Computed values

PBEsol ΔSCF on r²SCAN+rVV10 geometries predicts that a surface Hf atom (bonded to 6 O, and to N of the adsorbate; 3.2 Å below the adsorbate-free surface's top heavy atom) beside intact adsorbed HNEt2 on amorphous HfO$_{2}$ with a surface OH density of 6.7 nm⁻² (adsorbate coverage of 0.84 per nm²) (remark: its lab check passed, but had no case like this; one small patch, and a learned potential made the glass; its calibration, in a metal, may not carry over; less sure for a transition metal in a compound) has an E$_{B}$(Hf 4f7/2) (adsorbate-free surface E$_{vac}$ = 0, calibrated to one experimental line) of 20.37 eV.